Calculated properties

[PBE] YInH6O6 (space group P-6, #174) (remark: doubtful: it includes the strain energy of another functional's geometry): energy of mixing from YH3O3 and InH3O3 in the P63/m structure = 23.44 meV/atom